Computed values

crystal  space group  case  method  lowest direct r2SCAN+G0W0 bandgap [eV]  difference between the direct and fundamental band gaps (G0W0 from r2SCAN) [eV]  observed
SnO  Pmn2$_{1}$, No. 31  start: r²SCAN  G₀W₀@r2SCAN  3.23  0.75  SnO (P4/nmm): smallest direct gap 2.5 eV
orthorhombic BeSiN$_{2}$  -  start: r²SCAN  G₀W₀@r2SCAN  7.59  0.17  -
Mg$_{2}$GaAsN$_{4}$  Pmn2$_{1}$, No. 31  start: r²SCAN  G₀W₀@r2SCAN  4.04  0.02  -
zircon-type BiVO$_{4}$  -  start: r²SCAN  G₀W₀@r2SCAN  4.16  0.00  -
CdAs2  I4122  start: r²SCAN  G₀W₀@r2SCAN  1.54  0.60  -
orthorhombic Ru$_{2}$Si$_{3}$  -  start: r²SCAN  G₀W₀@r2SCAN  1.04  0.00  band gap 1.04 eV (orthorhombic, single crystal, from electrical measurements)
Na$_{3}$AlTe$_{3}$  P2$_{1}$/c, No. 14  start: r²SCAN  G₀W₀@r2SCAN  3.86  0.12  -
K$_{2}$PbTe$_{2}$  Cmc2$_{1}$, No. 36  start: r²SCAN  G₀W₀@r2SCAN  2.03  0.14  -